Compound & Space group & Case & Method & Result \\
\hline
MoCoZn2 & P4/mmm & sheared by +6.75% between the [001] and [110] axes & GGA-PBE & mean NN distance 2.541 Å; shortest Mo–neighbor distance in the first coordination shell 2.616 Å; maximum first-shell Mo–neighbour separation r_max 2.922 Å \\
NaZnHBr2 & Pmmm & at 10 gigapascals & GGA-PBEsol & maximum first-shell Na–neighbour separation r_max 2.907 Å; ΔV/V0 -16.05 % \\
CoPtAl2 & P4/mmm & - & LDA (VWN) & net magnetization 0.1 Bohr magnetons per atom \\
Co4GeBi & P-6m2 & - & GGA-PBE & lattice parameter along the a axis 4.215 Å; unit-cell parameter c 5.246 Å; ρ 10.64 g/cm^3; mean NN distance 2.427 Å \\